Computed values

| formula | system | method | remark | result |
|---|---|---|---|---|
| gaseous Mo(CO)3(NH3) | name: amminetricarbonylmolybdenum | ωB97X-D3(BJ) | - | shortest Mo-C distance (center to ligand) 1.900 Å; longest Mo-C distance (center to ligand) 1.942 Å; Mo-N distance 2.332 Å; smallest C-Mo-C angle 85 degrees; largest C-Mo-C angle 86 degrees; smallest C-Mo-N angle 103 degrees |
| gas-phase dissociation RhCp(C2Me2)⁺ → Rh(C2Me2)⁺ + Cp | C2Me2: 2-butyne | ωB97M-V//ωB97X-D3(BJ) | not checked against measurements; a ground state's spin is unsure | dissociation energy at 0 K 3.61 eV |
| gas-phase dissociation SeCl(OiPr)⁺ → SeCl⁺ + OiPr | - | ωB97M-V//ωB97X-D3(BJ) | not checked against measurements; the ion is at best metastable | dissociation energy at 0 K 3.25 eV |
| CH₂OH* → CHOH* + H* on Ni/Si-terminated NiSi(111) | - | harmonic transition-state theory on rev-vdW-DF2 | this method missed its lab check on barriers; the barrier may be too low, as DFT didn't follow the whole path | log10 of the forward rate constant in s⁻¹ (200 °C) 1.8; log10 of the forward rate constant in s⁻¹ (300 °C) 3.8; log10 of the forward rate constant in s⁻¹ (400 °C) 5.3; log10 of the backward rate constant in s⁻¹ (300 °C, per site at unit coverages) 4.0 |
| loss of one H atom from adsorbed CH₃C(O)CHC(CH₂)O to the Co(0001) surface, leaving CH₂C(O)CHC(CH₂)O* and H* | - | harmonic transition-state theory on optB88-vdW//rev-vdW-DF2 | the same calculation in rev-vdW-DF2 missed its lab check on barriers | log10 of the forward rate constant in s⁻¹ (200 °C) 5.4; log10 of the forward rate constant in s⁻¹ (300 °C) 6.7; log10 of the forward rate constant in s⁻¹ (400 °C) 7.7; log10 of the backward rate constant in s⁻¹ (300 °C, per site at unit coverages) 6.1 |
| amorphous InGaZnO_x (In/Ga/Zn molar ratio 1/3/2) | In atom (neighbours O at 2.07, 2.12, 2.14, 2.19 and 2.33 Å; nearest metal Ga at 3.00 Å; 2.27 Å from the defect) at an O vacancy (charge +1; the missing O was bonded to 2 In and 2 Zn; nearest metals In at 1.9 Å, In at 2.3 Å, Zn at 2.3 Å, Zn at 2.4 Å and Zn at 3.4 Å) | LAK on r2SCAN geometries | not checked against measurements; a learned potential made the glass; the isotropic part lacks core polarization; this form is never the stable one in HSE06 | isotropic ¹¹⁵In hyperfine coupling 204 MHz; principal ¹¹⁵In hyperfine value (smallest in size) 203 MHz; principal ¹¹⁵In hyperfine value (middle in size) 204 MHz; principal ¹¹⁵In hyperfine value (largest in size) 206 MHz |
| host-network oxygen near the interface of a-InGaZnO₄ covered by a-SiO₂ (model 2) | 2.3 Å into the amorphous InGaZnO4 from interface 1, total charge +1, reaction: O-H → H on another O, sought towards the channel's middle | r2SCAN meta-GGA | one path at one site in one model; not checked against measurements | forward barrier 1.34 eV; reverse barrier 0.62 eV; reaction energy (final less initial state) 0.72 eV |
| gas-phase dissociative ionization e⁻ + RhCp(PF3) → RhCp⁺ + PF3 + 2 e⁻ | - | B2GP-PLYP-D3(BJ)//ωB97X-D3(BJ) | not checked against measurements; a ground state's spin is unsure | thermochemical threshold energy at 0 K 8.72 eV |
| monoclinic ZrO₂, space group P21/c, with Al on 3.12% and Ta on 3.12% of cation sites | zero stress, one Zr₃₀AlTaO₆₄ special quasirandom structure (SQS) | DFT (PBEsol) | not checked against measurements | mean optical permittivity 5.29 |
| gaseous CrCp | name: (cyclopentadienyl)chromium | ωB97M-V//ωB97X-D3(BJ) | - | change in the cation's energy on relaxing from the neutral's geometry -0.15 eV; change in the anion's energy on relaxing from the neutral's geometry -0.04 eV |
| Al2SiO5 on GaN(0001) | mean line of the regular Al atoms inside the amorphous Al2SiO5 in a stack | HSE06 ΔSCF | one small model of the interface | core-level Al 2p binding energy (from the valence band maximum of GaN, calibrated to one measured line) 73.25 eV |
| oxygen vacancy containing a single hydrogen atom, amorphous InGaZnO₄, 3 K/ps cooling | site-averaged | HSE06 + transition-state theory with r2SCAN prefactors | a learned potential made the glass; not checked against measurements; in r2SCAN it would probably ionise first at some sites | log10 of the lowest-barrier hop's rate per second (charge +1, H moves among the metals, at 100 °C) -9.7; log10 of the lowest-barrier hop's rate per second (charge +1, H moves among the metals, at 250 °C) -3.0; log10 of the lowest-barrier hop's rate per second (charge +1, H moves among the metals, at 400 °C) 0.7 |